Computed values

With DFT-r2SCAN, we obtain for CsLi6BiO6 (space group R-3m, #166) an in-plane (ab) electron effective mass of 0.45 m0 and an electron effective mass along [001] of 0.69 m0.
Calculations on GaTeSe2 (space group P1) with r2SCAN+rVV10 yield an electron effective mass along [001] of 0.18 m0, an electron effective mass along a direction 22° from [110] of 2.6 m0 and an electron effective mass along a direction 18° from [1−10] of 2.9 m0.
With r2SCAN+rVV10, we obtain for Rb2SrZn2S4 (space group C2/m, #12) an electron effective mass m_e* along the b direction of 0.26 m0, an electron effective mass along a direction 19° from [100] of 0.33 m0 and an electron effective mass in a direction tilted 19 degrees from the perpendicular to the ab plane of 0.36 m0.
With DFT-r2SCAN, we obtain for AgCuIn2S4 (space group I-42m) an in-plane (ab) electron effective mass of 0.10 m0 and an electron effective mass along [001] of 0.12 m0.
Calculations on C4H8ClLiO2 (space group P2_12_12_1, #19) with r2SCAN+rVV10 yield an electron effective mass along [001] of 1.3 m0, an effective electron mass in the a direction of 1.4 m0 and an electron effective mass m_e* along the b direction of 4.1 m0.
With DFT-r2SCAN, we obtain for AuIrS2 (space group R-3m, #166) an in-plane (ab) electron effective mass of 0.46 m0 and an electron effective mass along [001] of 0.32 m0.
With r2SCAN+U+rVV10, we obtain for Cs3SrMn2Cl9 (space group P-3m1, #164) an in-plane (ab) electron effective mass of 4.7 m0 and an electron effective mass along [001] of 28 m0.
Calculations on C6H5N5 (space group P-1, #2) with r2SCAN+rVV10 yield an electron effective mass along a direction 8° from [01−1] of 2.2 m0, an effective electron mass at 11° to the a* axis of 6.4 m0 and an electron effective mass along a direction 11° from [111] of 7.8 m0.
Calculations on ordered Rb0.5K0.5SnBi (space group P3m1, #156) with r2SCAN+rVV10 yield an in-plane (ab) electron effective mass of 0.19 m0 and an electron effective mass along [001] of 0.13 m0.
With r2SCAN+U, we obtain for LTT Nd2NiO4 an in-plane (ab) electron effective mass of 0.60 m0 and an electron effective mass along [001] of 0.82 m0.
With DFT-r2SCAN, we obtain for Ca2CrO4(IO3)2·H2O (space group P2_1/c, #14) an electron effective mass m_e* along the b direction of 24 m0.
With DFT-r2SCAN, we obtain for CaTiIrO6 (space group P-31c, #163) an in-plane (ab) electron effective mass of 4.4 m0 and an electron effective mass along [001] of 9.9 m0.
With DFT-r2SCAN, we obtain for Na3Mg2RuO6 (space group C2/m, #12) an effective electron mass in the a direction of 2.0 m0, an electron effective mass m_e* along the b direction of 22 m0 and an out-of-plane (⊥ ab) electron effective mass m* of 41 m0.
With DFT-r2SCAN, we obtain for La3FeWO6S3 (space group P6_3/m, #176) an electron effective mass along [001] of 2.0 m0.
Calculations on Rb2Li2HfS4 (space group C2/m, #12) with DFT-r2SCAN yield an electron effective mass m_e* along the b direction of 0.26 m0 and an electron effective mass along [001] of 0.91 m0.
Calculations on CsLiHgS2 (space group Cmme, #67) with r2SCAN+rVV10 yield an electron effective mass m_e* along the b direction of 0.47 m0, an effective electron mass in the a direction of 0.56 m0 and an electron effective mass along [001] of 0.61 m0.
Calculations on CoMoO4Cl (space group P4/nmm, #129) with r2SCAN+U+rVV10 yield an in-plane (ab) electron effective mass of 5.8 m0 and an electron effective mass along [001] of 9.9 m0.
With r2SCAN+rVV10, we obtain for C9H8O (space group P2_1/c, #14) an electron effective mass m_e* along the b direction of 6.0 m0, an electron effective mass in a direction tilted 4 degrees from the perpendicular to the ab plane of 6.0 m0 and an electron effective mass along a direction 4° from [100] of 8.6 m0.
Calculations on Na2ThTeO6 (space group R-3) with DFT-r2SCAN yield an in-plane (ab) electron effective mass of 0.96 m0 and an electron effective mass along [001] of 0.83 m0.
With r2SCAN+rVV10, we obtain for SO2Cl2 (space group Fdd2, #43) an electron effective mass along [001] of 1.2 m0, an electron effective mass m_e* along the b direction of 1.9 m0 and an effective electron mass in the a direction of 3.1 m0.
Calculations on C18H20Cu2I2N2O4S2 (space group P-1, #2) with r2SCAN+rVV10 yield an effective electron mass in the a direction of 2.5 m0.
Calculations on CaZrO3 (space group Pnma, #62) with DFT-r2SCAN yield an effective electron mass in the a direction of 2.4 m0, an electron effective mass along [001] of 5.0 m0 and an electron effective mass m_e* along the b direction of 5.4 m0.
Calculations on Tl3Cr2Cl9 (space group P6_3/mmc, #194) with r2SCAN+U+rVV10 yield an in-plane (ab) electron effective mass of 3.0 m0.
With DFT-r2SCAN, we obtain for GdNpPO (space group Pmc2_1, #26) an electron effective mass along [001] of 0.36 m0, an electron effective mass m_e* along the b direction of 1.7 m0 and an effective electron mass in the a direction of 3.3 m0.